Sr₂IrPt₃Sn₄ (P4̄m2), Ir-193 Moessbauer spectrometry by r²SCAN → isomer shift (IS) at the Ir site relative to Ir metal -0.60 mm/s
RuIrGa₂ (Fm3̄m), Ir-193 Moessbauer spectrometry by r²SCAN → isomer shift (IS) at the Ir site relative to Ir metal -0.98 mm/s, electric quadrupole splitting at the iridium nucleus 0.00 mm/s
IrPd2Pt (P4mm), 193Ir Mössbauer spectrum by r²SCAN → isomer shift (IS) at the Ir site relative to Ir metal -0.18 mm/s
CaIrGa₄ (Pmma), Ir-193 Moessbauer spectrometry by r²SCAN → isomer shift (IS) at the Ir site relative to Ir metal 0.23 mm/s
Mg2IrPt (P4/mmm), 193Ir Mössbauer spectrum by r²SCAN → isomer shift (IS) at the Ir site relative to Ir metal -0.35 mm/s
MnRh₁₄Ir (P4/mmm), Ir-193 Moessbauer spectrometry by r²SCAN → isomer shift (IS) at the Ir site relative to Ir metal 0.82 mm/s
Ba₂RhIrGe₂ (P4̄m2), Ir-193 Moessbauer spectrometry by r2SCAN+rVV10 → isomer shift (IS) at the Ir site relative to Ir metal -0.22 mm/s
NiRhIr (I4mm), Ir-193 Moessbauer spectrometry by r²SCAN → isomer shift (IS) at the Ir site relative to Ir metal 0.64 mm/s
Zr₄IrSi (P4/mcc), Ir-193 Moessbauer spectrometry by r²SCAN → isomer shift (IS) at the Ir site relative to Ir metal 2.32 mm/s
K₂IrF₆ (P3̄m1), Ir-193 Moessbauer spectrometry by r²SCAN → isomer shift (IS) at the Ir site relative to Ir metal -1.57 mm/s
Sr3Ir2C (C2/c), 193Ir Mössbauer spectrum by r²SCAN → isomer shift (IS) at the Ir site relative to Ir metal 1.96 mm/s
MgIr2Al3 (Cmmm), 193Ir Mössbauer spectrum by r²SCAN → isomer shift (IS) at the Ir site relative to Ir metal 0.31 mm/s
YTiIrO₆ (C2/c), Ir-193 Moessbauer spectrometry by r²SCAN → isomer shift (IS) at the Ir site relative to Ir metal -0.11 mm/s
La₈RuRhIr₂ (P2/m), Ir-193 Moessbauer spectrometry by r²SCAN → isomer shift (IS) at the Ir site relative to Ir metal 3.66 mm/s
LaRuIr₂Al₄ (R3̄m), Ir-193 Moessbauer spectrometry by r²SCAN → isomer shift (IS) at the Ir site relative to Ir metal 0.27 mm/s
Fe₈Ir (I4/mmm), Ir-193 Moessbauer spectrometry by r²SCAN → isomer shift (IS) at the Ir site relative to Ir metal 0.72 mm/s
SrIrAgGe (P4/nmm), Ir-193 Moessbauer spectrometry by r²SCAN → isomer shift (IS) at the Ir site relative to Ir metal -0.48 mm/s
ordered La₃IrTe₀.₅Se₁.₅ (C2/m), Ir-193 Moessbauer spectrometry by r2SCAN+rVV10 → isomer shift (IS) at the Ir site relative to Ir metal 3.67 mm/s
Y₂NiIr₃ (R3̄m), Ir-193 Moessbauer spectrometry by r²SCAN → isomer shift (IS) at the Ir site relative to Ir metal 1.20 mm/s
BaRuIrSi₂ (I4̄m2), Ir-193 Moessbauer spectrometry by r²SCAN → isomer shift (IS) at the Ir site relative to Ir metal 0.10 mm/s
VCrCoIr (Pmmm), Ir-193 Moessbauer spectrometry by r²SCAN → isomer shift (IS) at the Ir site relative to Ir metal 1.89 mm/s
Ti₄RhIr₂ (R3̄m), Ir-193 Moessbauer spectrometry by r²SCAN → isomer shift (IS) at the Ir site relative to Ir metal 2.53 mm/s
IrPdB (P21/m), 193Ir Mössbauer spectrum by r²SCAN → isomer shift (IS) at the Ir site relative to Ir metal -0.11 mm/s
Y₄IrSeS₂ (P2/m), Ir-193 Moessbauer spectrometry by r²SCAN → isomer shift (IS) at the Ir site relative to Ir metal 3.31 mm/s
Sr₂Ni₃IrGe₄ (P4̄m2), Ir-193 Moessbauer spectrometry by r²SCAN → isomer shift (IS) at the Ir site relative to Ir metal 0.12 mm/s
Rb₄IrO₄ (I4/m), Ir-193 Moessbauer spectrometry by r²SCAN → isomer shift (IS) at the Ir site relative to Ir metal 1.65 mm/s
BaGaIrO6 (P312), 193Ir Mössbauer spectrum by r²SCAN → isomer shift (IS) at the Ir site relative to Ir metal 1.62 mm/s
Ti₃IrPtIn₃ (P6̄), Ir-193 Moessbauer spectrometry by r²SCAN → isomer shift (IS) at the Ir site relative to Ir metal 1.51 mm/s
Mg₃Ru₂IrSn₃ (P6̄2m), Ir-193 Moessbauer spectrometry by r²SCAN → isomer shift (IS) at the Ir site relative to Ir metal 0.22 mm/s
Co5Ni4Ir (P1), 193Ir Mössbauer spectrum by r²SCAN → isomer shift (IS) at the Ir site relative to Ir metal 1.11 mm/s
Mg5RhIr2 (Pbam), 193Ir Mössbauer spectrum by r²SCAN → isomer shift (IS) at the Ir site relative to Ir metal -0.42 mm/s
TaNiIrGa (I4̄m2), Ir-193 Moessbauer spectrometry by r²SCAN → isomer shift (IS) at the Ir site relative to Ir metal 0.88 mm/s